Computed values

Formula  Symmetry  System  Theory  Remark  Surface energy γ [J/m^2]  lab value
monoclinic InGaS3  No. 12  (100) surface plane, 8.0 Å thick layer  r2SCAN+rVV10  doubtful: it includes the strain energy of another functional's geometry  0.46  -
tetragonal CsFe2As2  No. 139  (101) surface plane, 3.6 Å thick layer  PW91  doubtful: it includes the strain energy of another functional's geometry  0.74  -
rhombohedral GaAlO3  No. 148  (10-11) surface plane, 8.1 Å thick layer  SevenNet-l3i5+D3(BJ) (machine-learned potential)  -  2.02  -
orthorhombic NbMoPd2Si2  No. 31  (100) surface plane, 7.4 Å thick layer  DFT-PBE  -  2.13  -
Bi2O2Se  I4/mmm  (101) surface, 7.4 Å film  DFT-PBE  -  0.45  -
cubic yttrium monophosphide (YP)  No. 225  (001) surface plane, 8.4 Å thick layer  DFT-r2SCAN  -  0.82  -
trigonal mercuric selenide (HgSe)  No. 154  (10-10) surface plane, 4.9 Å thick layer  DFT-PBE  -  0.36  -
hexagonal sodium antimonide  No. 194  (0001) surface plane, 19.1 Å thick layer  DFT-PBEsol  doubtful: it includes the strain energy of another functional's geometry  0.29  -
Li2HfF6  P-31m  (10-10) surface, 4.3 Å film  PET-MAD-S 1.6 (machine-learned potential)  -  0.40  -
ferrite (iron)  -  (001) surface plane, 14.2 Å thick layer  DFT (LDA)  doubtful: it includes the strain energy of another functional's geometry  3.60  Fe (Im-3m): mean surface energy = 1.95 J/m² (in ultra high vacuum or helium)
orthorhombic rubidium sulphide (Rb2S)  No. 62  (010) surface plane, 7.6 Å thick layer  DFT-PBEsol  -  0.27  -
magnesia (MgO)  -  (110) surface plane, 4.5 Å thick layer  DFT-r2SCAN  doubtful: it includes the strain energy of another functional's geometry  2.64  MgO (Fm-3m): mean surface energy = 0.957 J/m² (surface free energy, from surface enthalpy and entropy, powder heat capacity calorimetry)
hexagonal ScTlS2  No. 194  (11-20) surface plane, 3.8 Å thick layer  DFT-PBE  -  0.32  -
rutile chromium dioxide  No. 136  (100) surface plane, 6.6 Å thick layer  DFT-PBE  doubtful: it includes the strain energy of another functional's geometry  1.06  -
B2 ScRu  Pm-3m  (110) surface, 13.4 Å film  DFT-PBE  doubtful: it includes the strain energy of another functional's geometry  1.77  -
B2 HfRu  -  (110) surface plane, 11.4 Å thick layer  PET-OMat-S (machine-learned potential)  -  2.18  -